Calculated properties

According to r2SCAN+rVV10 with HSE06 band edges, Ruddlesden-Popper Ba2ZrS4(001)/monoclinic InGa3N4(010) [wurtzite (11-20)] has a valence band discontinuity ΔEv (positive if higher in Ba2ZrS4) of 0.09 eV and a conduction band discontinuity ΔEc (positive if higher in Ba2ZrS4) of -0.74 eV.

According to r2SCAN+rVV10 with HSE06 band edges, monolayer WSSe (Se side down) contacted by PdBi2 (remark: this method failed a lab check: a barrier's change between two contacts, against spectra) has a Schottky barrier to the conduction band of 0.658 eV and a Schottky barrier to the valence band of 1.272 eV.